First-principles data

* Mg2MnWO6 [P-1]: r2SCAN+U shear modulus μ 62 GPa, elastic modulus (E) 162 GPa
* Cs2Au3Sn2 [R-3m]: r2SCAN meta-GGA formation energy -0.07 eV atom⁻¹
* ZnAlAsTe [R3m]: HSE06 hybrid DFT computed band-gap energy 1.93 eV
* Ba7Sr8LaO16 [R-3m], (10-14) surface plane: r2SCAN meta-GGA surface energy 0.46 J m-2
* orthorhombic perovskite yttrium scandate, (121) surface plane: r2SCAN+rVV10 CBM depth below vacuum (semi-local functional) 1.69 eV, E_vac − E_VBM (semilocal DFT) 6.76 eV
* LiH5C3O4 [P21/c]: HSE06 hybrid DFT computed band-gap energy 6.85 eV
* Li4Sr3La5O12 [Pm]: r2SCAN+rVV10 shear modulus μ 61 GPa, elastic modulus (E) 156 GPa
* ZrCoGa [P-62m]: r2SCAN, from the Fermi surface average plasma frequency ωp 2.49 eV